bare Ir(111), surface Ir atom (bonded to 9 Ir, and to Cl of the adsorbate; 0.1 Å above the adsorbate-free surface's top heavy atom; one of 2 alike) beside intact adsorbed ZrCl4, coverage 0.98 per nm² by PBEsol ΔSCF on r2SCAN+rVV10 geometries (remark: its lab check passed, but had no case like this) -> core-level Ir 4f7/2 binding energy (from the Fermi level, calibrated to one measured line) 60.58 eV, core-level Ir 4f7/2 binding-energy shift (relative to the substrate's own line) -0.23 eV